DFT results

formula  space group  case  functional  remark  result  observed
In  Pa-3, cubic  -  r2SCAN  -  reflectance at 589 nm 91.28 %; refractive index at 589 nm 0.900; extinction coefficient at 589 nm 6.136; refractive index at 193 nm 0.153; extinction coefficient at 193 nm 1.781  In (I4/mmm): refractive index = 1.83 (at 1050 nm, 298 K)
Ni1 Rh1 Ru4  P3m1, trigonal  -  HSE06  -  formation energy 0.12 eV per atom  -
W1 Zn7  I4/mmm, tetragonal  -  PET-OMat-S (machine-learned potential)  -  volume 14.7 Å³ per atom  -
Bi3 In4 Sb1 Sn4  P-43m, cubic  at p = 1.5 GPa  HSE06  -  computed band gap 0.00 eV  -
GaBP2  P3m1  +1.6% biaxial strain in the (11-20) plane  PBEsol  -  volume 16.0 Å³ per atom  -
C5H5BrNO4Re  P-1  at 1 GPa  rVV10  -  computed band gap 2.85 eV  -
Ba1 O6 Ru2 Sr1  Imm2, orthorhombic  [001] axis strained uniaxially by +0.75%  PBEsol  -  net magnetic moment 0.34 μB per atom  -
C12 O12 Ru4 S4  I-43m, cubic  at p = 3 GPa  GW (G0W0 from PBE)  -  computed band gap 4.10 eV  -
BaTiS4  C2/c  -  r2SCAN  -  lattice constant a 7.037 Å; lattice constant b 16.82 Å; lattice constant c 5.699 Å; density 3.103 g/cm³; mean distance to the nearest neighbour 2.328 Å; β of the conventional cell 95.76 °  -
VRu2MoN4  P-3m1  -  TASK  -  density of states within about 0.2 eV of the Fermi level 0.764 states/eV per atom  -
Ca2IrGaO6  C2/m  -  MACE-MPA-0 (machine-learned potential)  -  bulk modulus 148 GPa  -
Au2 Ge1 Mn1 Se4  I-42m, tetragonal  -  r2SCAN-L  -  density of states within about 0.2 eV of the Fermi level 0.092 states/eV per atom; spin polarisation near the Fermi level 48.02 %; largest spin moment on one atom 4.298 μB  -
Mg1 O5 V2  Cmcm, orthorhombic  at p = 12 GPa  r2SCAN  -  mean electron effective mass 2.37 electron masses  -
W2AuSe4  Fd-3m  -  r2SCAN+rVV10  doubtful: the cells may be in different spin or electronic states, so their differences needn't come from the stated change  volume 21.4 Å³ per atom  -
Ba1 Bi1 O6 Sn1 Sr1  F-43m, cubic  -  LDA  -  density of states within about 0.2 eV of the Fermi level 0.108 states/eV per atom  -
Cr3 Cu2 Sb1 Se8  R-3m, rhombohedral  magnetic configuration: parallel  AM05  -  computed band gap 0.00 eV  -
Ga2 Mn1 O8 Sb1  Cmmm, orthorhombic  at p = 5 GPa  PBEsol  -  volume 10.0 Å³ per atom  -
Br1 I1 N2 Zr2  Pmm2, orthorhombic  -  r2SCAN+D3(BJ)  doubtful  hole mass (harmonic mean over directions) 0.465 m_e  -
H1 S2 V1  R3m, rhombohedral  [1-100] axis strained uniaxially by +2%  LDA  doubtful  mean electron effective mass 0.99 electron masses  -
Cd6 S2 Se1 Te3  P3m1, trigonal  -  SevenNet-l3i5 (machine-learned potential)  -  elastic constant C44 11.35 GPa; Poisson's ratio (Hill average) 0.356; longitudinal speed of sound in a polycrystal 3.266 km/s; transverse speed of sound in a polycrystal 1.542 km/s; elastic Debye temperature 163.2 K  -
Bi1 F9 Fe2  P321, trigonal  in the unit cell of BiCo2F9  r2SCAN  -  mean distance to the nearest neighbour 1.959 Å; mean distance from the Fe site to its 6 nearest neighbours 1.933 Å  -
Mn1 Na2 Se4 Si1  P-4, tetragonal  -  MACE-MPA-0+D3(BJ) (machine-learned potential)  doubtful: it relaxed to a cell whose proportions differ from the given one's by over 8%  formation energy -0.79 eV per atom  -
Ag2 Au1 In6 Ni3 Pd3  R3, rhombohedral  -  r2SCAN  -  density of states within about 0.4 eV of the Fermi level 0.475 states/eV per atom  -
In3Ga5Se5S3  P3m1  -  SCAN  -  computed band gap 1.19 eV  -